Relaxed structures from a DFT study of AlCl3 adsorbed on Al/Co-terminated CoAl(110) precovered with 17.6 Co per nm²

They can include metastable forms and reference structures, such as a clean host or a free molecule. Learned potentials proposed many of the starting structures, and made any amorphous part.

A slab (Al33Cl3Co48, net moment 32 μB), relaxed in rev-vdW-DF2 with the first 32 atoms held:
84
Lattice="9.8332 0 0 -3.2777 9.2708 0 0 0 25" pbc="T T F"
Al 0 0 6
Co 2.458 0 6
Al 4.917 0 6
Co 7.375 0 6
Co -0.819 2.318 6
Al 1.639 2.318 6
Co 4.097 2.318 6
Al 6.555 2.318 6
Al -1.639 4.635 6
Co 0.819 4.635 6
Al 3.278 4.635 6
Co 5.736 4.635 6
Co -2.458 6.953 6
Al 0 6.953 6
Co 2.458 6.953 6
Al 4.917 6.953 6
Co 0.819 1.159 8.007
Al 3.278 1.159 8.007
Co 5.736 1.159 8.007
Al 8.194 1.159 8.007
Al 0 3.477 8.007
Co 2.458 3.477 8.007
Al 4.917 3.477 8.007
Co 7.375 3.477 8.007
Co -0.819 5.794 8.007
Al 1.639 5.794 8.007
Co 4.097 5.794 8.007
Al 6.555 5.794 8.007
Al -1.639 8.112 8.007
Co 0.819 8.112 8.007
Al 3.278 8.112 8.007
Co 5.736 8.112 8.007
Al 0.008 0.006 10.023
Co 2.458 0.003 10.023
Al 4.92 0.004 10.013
Co 7.38 0 10.02
Co -0.816 2.317 10.021
Al 1.637 2.314 10.025
Co 4.098 2.316 10.014
Al 6.561 2.316 10.016
Al -1.636 4.63 10.01
Co 0.817 4.63 10.014
Al 3.275 4.632 10.006
Co 5.73 4.629 9.999
Co -2.454 6.959 10.009
Al -0.003 6.95 10.013
Co 2.46 6.955 10.014
Al 4.919 6.953 10.002
Al 3.291 1.163 12.044
Al 8.21 1.154 12.044
Al 4.933 3.462 12.026
Co -0.83 5.779 12.038
Al 1.629 5.8 12.011
Co 4.102 5.786 12.031
Al 6.555 5.76 11.973
Co 0.819 8.117 12.033
Al 3.284 8.107 12.022
Co 5.752 8.095 12.035
Co 0.839 1.154 12.095
Co 5.752 1.163 12.053
Al 0.004 3.467 12.057
Co 2.472 3.474 12.051
Co 7.393 3.467 12.053
Al -1.616 8.117 12.056
Co 7.349 6.835 13.923
Co -0.668 2.174 14.029
Co 4.227 2.268 14.031
Co 6.592 2.279 14.026
Co 1.651 2.423 14.042
Co -1.597 4.632 14.05
Co 0.863 4.675 13.981
Co 3.317 4.662 13.967
Co 5.719 4.653 13.964
Co 0.022 6.934 14.012
Co 2.469 6.918 13.99
Co 4.925 6.922 13.979
Co 6.583 9.144 14.038
Co 1.731 9.186 13.972
Co 4.158 9.201 13.983
Co 2.554 0.007 14.092
Cl 7.95 3.044 15.738
Cl 2.891 1.642 15.774
Al -1.557 7.77 15.812
Cl -1.569 7.842 17.913

A slab (Al33Cl3Co48, net moment 32.4 μB), relaxed in rev-vdW-DF2 with the first 32 atoms held:
84
Lattice="9.8332 0 0 -3.2777 9.2708 0 0 0 25" pbc="T T F"
Al 0 0 6
Co 2.458 0 6
Al 4.917 0 6
Co 7.375 0 6
Co -0.819 2.318 6
Al 1.639 2.318 6
Co 4.097 2.318 6
Al 6.555 2.318 6
Al -1.639 4.635 6
Co 0.819 4.635 6
Al 3.278 4.635 6
Co 5.736 4.635 6
Co -2.458 6.953 6
Al 0 6.953 6
Co 2.458 6.953 6
Al 4.917 6.953 6
Co 0.819 1.159 8.007
Al 3.278 1.159 8.007
Co 5.736 1.159 8.007
Al 8.194 1.159 8.007
Al 0 3.477 8.007
Co 2.458 3.477 8.007
Al 4.917 3.477 8.007
Co 7.375 3.477 8.007
Co -0.819 5.794 8.007
Al 1.639 5.794 8.007
Co 4.097 5.794 8.007
Al 6.555 5.794 8.007
Al -1.639 8.112 8.007
Co 0.819 8.112 8.007
Al 3.278 8.112 8.007
Co 5.736 8.112 8.007
Al 4.922 0 10.016
Co 7.375 -0.001 10.023
Al 9.827 0.001 10.015
Al 1.634 2.317 10.002
Co 4.097 2.321 10.004
Al 6.553 2.314 10.015
Co 9.009 2.315 10.017
Co 0.818 4.638 10.012
Al 3.281 4.638 10.009
Co 5.739 4.641 10.018
Al 8.192 4.637 10.007
Al 0.001 6.957 10.01
Co 2.464 6.955 10.02
Al 4.915 6.955 10.022
Co 7.369 6.954 10.029
Co -0.825 9.265 10.004
Al 3.27 1.131 11.981
Co 0.817 1.167 12.044
Al 0.004 3.479 12.019
Co 2.461 3.468 12.024
Al 4.935 3.491 12.023
Co 7.379 3.477 12.04
Co -0.828 5.795 12.041
Al 1.634 5.792 12.018
Al -1.634 8.121 12.034
Co 0.826 8.112 12.049
Co 5.728 1.17 12.063
Al 8.176 1.159 12.056
Co 4.095 5.793 12.062
Al 6.546 5.787 12.067
Al 3.271 8.132 12.063
Co 5.73 8.122 12.063
Co 4.018 2.305 13.88
Co 0.024 0.021 13.984
Co 2.477 0.031 14.008
Co -0.781 2.332 13.986
Co 1.636 2.323 13.994
Co 6.596 2.354 13.99
Co 0.798 4.645 13.994
Co 3.234 4.602 13.977
Co -1.624 4.67 13.964
Co 2.459 6.888 13.976
Co 4.931 6.932 13.987
Co -2.444 6.99 14.004
Co -0.01 6.953 13.978
Co 5.643 4.649 14.094
Co 1.605 9.24 14.063
Co 4.169 9.224 14.082
Al 4.63 1.691 16.028
Cl 6.272 3.465 16.113
Cl 2.953 9.167 16.105
Cl 3.707 1.624 17.921

A slab (Al33Cl3Co48, net moment 32.1 μB), relaxed in rev-vdW-DF2 with the first 32 atoms held:
84
Lattice="9.8332 0 0 -3.2777 9.2708 0 0 0 25" pbc="T T F"
Al 0 0 6
Co 2.458 0 6
Al 4.917 0 6
Co 7.375 0 6
Co -0.819 2.318 6
Al 1.639 2.318 6
Co 4.097 2.318 6
Al 6.555 2.318 6
Al -1.639 4.635 6
Co 0.819 4.635 6
Al 3.278 4.635 6
Co 5.736 4.635 6
Co -2.458 6.953 6
Al 0 6.953 6
Co 2.458 6.953 6
Al 4.917 6.953 6
Co 0.819 1.159 8.007
Al 3.278 1.159 8.007
Co 5.736 1.159 8.007
Al 8.194 1.159 8.007
Al 0 3.477 8.007
Co 2.458 3.477 8.007
Al 4.917 3.477 8.007
Co 7.375 3.477 8.007
Co -0.819 5.794 8.007
Al 1.639 5.794 8.007
Co 4.097 5.794 8.007
Al 6.555 5.794 8.007
Al -1.639 8.112 8.007
Co 0.819 8.112 8.007
Al 3.278 8.112 8.007
Co 5.736 8.112 8.007
Co -0.819 2.32 10.014
Al 1.641 2.318 10.002
Co 4.1 2.324 10.009
Al 6.552 2.315 10.013
Al -1.636 4.64 10.013
Co 0.824 4.636 10.02
Al 3.285 4.642 10.023
Co 5.736 4.639 10.024
Al 4.914 6.949 10.025
Co -2.459 6.952 10.014
Al 0.005 6.951 10.016
Co 2.462 6.952 10.021
Co -0.826 9.264 9.999
Al 1.641 9.265 10.01
Co 4.095 9.265 10.014
Al 6.552 9.268 10.006
Al 3.276 1.124 11.973
Co 5.724 1.144 12.039
Co 0.822 1.151 12.032
Al 8.183 1.164 12.011
Al 0.006 3.472 12.022
Co 2.473 3.46 12.035
Co 7.374 3.482 12.034
Al 1.653 5.79 12.044
Al 6.567 5.798 12.047
Al -1.624 8.098 12.026
Al 4.939 3.482 12.057
Co -0.805 5.8 12.054
Co 4.115 5.789 12.095
Co 0.836 8.103 12.053
Al 3.281 8.103 12.057
Co 5.749 8.11 12.052
Co 4.071 2.201 13.922
Co 0.036 0.028 13.968
Co 2.438 0.021 13.964
Co 7.415 0.04 13.981
Co 1.645 2.288 13.979
Co 6.575 2.3 14.013
Co 9.021 2.284 13.99
Co 3.302 4.508 14.038
Co -1.549 4.552 13.973
Co 0.878 4.568 13.983
Co 2.607 6.81 14.029
Co -2.33 6.906 14.034
Co 0.035 6.918 14.027
Co 4.929 7.059 14.04
Co 5.828 4.64 14.098
Co 1.676 9.267 14.05
Cl 1.395 7.679 15.739
Al 4.995 3.127 15.819
Cl 6.166 6.279 15.777
Cl 4.986 3.188 17.921

A slab (Al33Cl3Co48, net moment 32.2 μB), relaxed in rev-vdW-DF2 with the first 32 atoms held:
84
Lattice="9.8332 0 0 -3.2777 9.2708 0 0 0 25" pbc="T T F"
Al 0 0 6
Co 2.458 0 6
Al 4.917 0 6
Co 7.375 0 6
Co -0.819 2.318 6
Al 1.639 2.318 6
Co 4.097 2.318 6
Al 6.555 2.318 6
Al -1.639 4.635 6
Co 0.819 4.635 6
Al 3.278 4.635 6
Co 5.736 4.635 6
Co -2.458 6.953 6
Al 0 6.953 6
Co 2.458 6.953 6
Al 4.917 6.953 6
Co 0.819 1.159 8.007
Al 3.278 1.159 8.007
Co 5.736 1.159 8.007
Al 8.194 1.159 8.007
Al 0 3.477 8.007
Co 2.458 3.477 8.007
Al 4.917 3.477 8.007
Co 7.375 3.477 8.007
Co -0.819 5.794 8.007
Al 1.639 5.794 8.007
Co 4.097 5.794 8.007
Al 6.555 5.794 8.007
Al -1.639 8.112 8.007
Co 0.819 8.112 8.007
Al 3.278 8.112 8.007
Co 5.736 8.112 8.007
Co 2.455 0 10.012
Al 9.827 0.002 10.011
Co -0.821 2.32 10.024
Al 1.638 2.322 10.013
Co 4.102 2.319 10.012
Al 6.562 2.318 10.003
Al -1.64 4.637 10.014
Co 0.817 4.636 10.019
Al 3.276 4.64 10.019
Co 5.735 4.634 10.013
Al -0.005 6.947 9.999
Co -2.458 6.954 10.013
Co 2.459 6.952 10.023
Al 4.909 6.953 10.019
Al 1.645 9.27 10.003
Co 4.097 9.266 10.024
Co 0.8 1.166 12.039
Al 3.27 1.162 12.011
Co 5.753 1.166 12.011
Al -0.006 3.491 12.041
Al 4.9 3.483 12.028
Co 7.36 3.469 12.048
Al 6.542 5.803 12.017
Al -1.656 8.133 12.032
Co 0.818 8.094 11.985
Co 5.721 8.112 12.041
Al 8.184 1.138 12.066
Co 2.451 3.494 12.058
Co -0.821 5.811 12.052
Al 1.638 5.798 12.053
Co 4.086 5.809 12.074
Al 3.267 8.111 12.103
Co 4.739 0.098 13.894
Co 2.355 0.085 14.012
Co 9.806 0.06 14.011
Co 1.564 2.344 13.97
Co 4.018 2.357 13.999
Co 6.479 2.356 13.986
Co 8.941 2.381 13.993
Co 3.327 4.613 14.036
Co 5.723 4.668 13.983
Co 8.153 4.652 13.974
Co 7.381 6.925 13.983
Co 4.933 6.97 14.025
Co -0.087 7.091 13.968
Co 7.213 0.081 14.113
Co 0.72 4.724 14.053
Co 2.311 6.994 14.109
Cl 2.098 5.379 15.778
Cl 5.337 8.49 15.774
Al 2.302 8.727 15.893
Cl 2.288 8.62 17.988

A slab (Al33Cl3Co48, net moment 32.2 μB), relaxed in rev-vdW-DF2 with the first 32 atoms held:
84
Lattice="9.8332 0 0 -3.2777 9.2708 0 0 0 25" pbc="T T F"
Al 0 0 6
Co 2.458 0 6
Al 4.917 0 6
Co 7.375 0 6
Co -0.819 2.318 6
Al 1.639 2.318 6
Co 4.097 2.318 6
Al 6.555 2.318 6
Al -1.639 4.635 6
Co 0.819 4.635 6
Al 3.278 4.635 6
Co 5.736 4.635 6
Co -2.458 6.953 6
Al 0 6.953 6
Co 2.458 6.953 6
Al 4.917 6.953 6
Co 0.819 1.159 8.007
Al 3.278 1.159 8.007
Co 5.736 1.159 8.007
Al 8.194 1.159 8.007
Al 0 3.477 8.007
Co 2.458 3.477 8.007
Al 4.917 3.477 8.007
Co 7.375 3.477 8.007
Co -0.819 5.794 8.007
Al 1.639 5.794 8.007
Co 4.097 5.794 8.007
Al 6.555 5.794 8.007
Al -1.639 8.112 8.007
Co 0.819 8.112 8.007
Al 3.278 8.112 8.007
Co 5.736 8.112 8.007
Co 2.459 0.002 10.013
Co 7.377 -0.001 10.019
Co -0.818 2.315 10.024
Al 1.633 2.317 10.003
Co 4.092 2.316 10.012
Al 6.556 2.313 10.013
Al -1.633 4.633 10.011
Co 0.819 4.64 10.024
Al 3.271 4.636 10.004
Co 5.739 4.635 10.012
Co -2.458 6.952 10.013
Al 0.007 6.953 10.019
Co 2.457 6.954 10.023
Al 4.922 6.96 9.999
Al -3.277 9.269 10.014
Al 1.64 9.266 10.019
Al 8.2 1.144 12.042
Co 0.834 1.166 12.048
Al 3.295 1.151 12.028
Co 2.441 3.468 12.011
Al 4.924 3.473 12.011
Co 7.394 3.469 12.039
Co -0.805 5.794 12.041
Co 4.099 5.813 11.986
Al 6.572 5.774 12.032
Al -1.625 8.103 12.016
Co 5.743 1.141 12.057
Al 0.01 3.497 12.066
Al 1.65 5.795 12.104
Co 0.83 8.097 12.075
Al 3.278 8.107 12.053
Co 5.737 8.096 12.052
Co 3.455 4.537 13.892
Co 4.866 0.022 14.038
Co -0.748 2.256 13.993
Co 1.714 2.279 13.987
Co 4.175 2.278 13.999
Co 6.629 2.291 13.97
Co -1.612 4.578 14.011
Co 5.84 4.55 14.012
Co 5.004 6.817 13.967
Co -0.018 6.935 14.025
Co -2.465 6.982 13.983
Co -0.807 9.238 13.982
Co -3.237 9.256 13.974
Co 0.981 4.552 14.113
Co 2.606 6.911 14.111
Co 4.195 9.18 14.053
Cl -0.419 5.416 15.775
Cl 2.817 8.525 15.781
Al 2.614 5.176 15.892
Cl 2.628 5.261 17.989
